First-principles data

PBEsol on r²SCAN geometries run on Au_W in a-W36Si14N50, arithmetic mean over sites (remark: not checked against measurements; a learned potential made the glass; only 2 sites gave a value; sites were chosen for an easy hop of the host's atom) finished: migration barrier into a neighboring W vacancy = 1.02 eV
RPBE on r²SCAN geometries run on Hf on W's site in amorphous W36Si14N50, mean over sites (remark: not checked against measurements; a learned potential made the glass; sites were chosen for an easy hop of the host's atom) finished: migration barrier into a neighboring W vacancy = 1.29 eV